* alpha-alumina (space group R-3c, no. 167), phosphorus incorporated on the aluminum sublattice, spin-1/2 center with charge -1 and roughly C3 symmetry: DD-PBE0 on HSE06 geometries total aluminum spin population 0.02 electrons, total oxygen spin population 0.30 electrons, total phosphorus spin population 0.69 electrons